At the scalar-relativistic Hartree-Fock level, an isolated neutral Mo–Ta atom pair (head-on approach along the lowest potential curve found, at the stated c.m. energy) (remark: not checked against measurements; lacks spin-orbit coupling, which matters here) shows a minimum internuclear distance at a collision energy of 3 eV of 1.933 Å, a minimum internuclear distance at a collision energy of 10 eV of 1.633 Å, a minimum internuclear distance at a collision energy of 30 eV of 1.399 Å and a minimum internuclear distance at a collision energy of 100 eV of 1.156 Å.